First-principles data

We ran r²SCAN on an O atom (bonded to 1 In, 1 Ga and 1 Zn; 3.57 Å from the defect) at an O vacancy holding one H (charge +1; as H on metal; the missing O was bonded to 1 In, 1 Ga and 2 Zn; nearest metals Ga at 1.9 Å, Zn at 2.3 Å, Zn at 2.4 Å, In at 2.5 Å and Zn at 3.2 Å) in InGaZnO<sub>4</sub> with an amorphous structure (remark: not checked against measurements; a learned potential made the glass; without the cell's charged background, about 0.2 eV higher per unit of positive charge; with the core hole its sign may differ) and found that its initial-state oxygen 1s core-electron binding energy minus its mean value in the film without defects is -0.76 eV and its initial-state O 1s core-level binding energy shift relative to the same atom in the defect-free structure is -0.06 eV.